First-principles data

Task: estimate the DFT (r2SCAN) result for π-phase Mg$_3$FeAl$_9$Si$_5$.
Answer: unscreened plasma energy of free electrons 2.99 eV, least unscreened plasma energy over polarisations 2.89 eV, lowest plasmon 16.60 eV, sunlight absorbed by an opaque piece 40 %, daylight through a 10 nm film 10 % and width of hyperbolic range 0.00 eV

Q: What does DFT (r2SCAN) give for GaSn2Ge in I-42d?
A: The unscreened plasma energy of free electrons is 4.32 eV, the least unscreened plasma energy over polarisations is 4.17 eV, the lowest plasmon is 13.68 eV, the sunlight absorbed by an opaque piece is 54 %, the daylight through a 10 nm film is 47 % and the width of hyperbolic range is 0.00 eV.

Task: estimate the DFT (r2SCAN) result for Rh$_5$GaSn$_2$ in Pbam, no. 55.
Answer: unscreened plasma energy of free electrons 2.28 eV, least unscreened plasma energy over polarisations 1.99 eV, lowest plasmon 19.90 eV, plasmonic quality −ε1/ε2 at 633 nm 0.19, sunlight absorbed by an opaque piece 41 % and daylight through a 10 nm film 21 %

Q: What does DFT (r2SCAN) give for Ca$_2$AgAu in Pmc2$_1$, no. 26?
A: The unscreened plasma energy of free electrons is 4.17 eV, the least unscreened plasma energy over polarisations is 3.49 eV, the lowest plasmon is 8.39 eV, the plasmonic quality −ε1/ε2 at 633 nm is 0.81, the sunlight absorbed by an opaque piece is 32 % and the daylight through a 10 nm film is 42 %.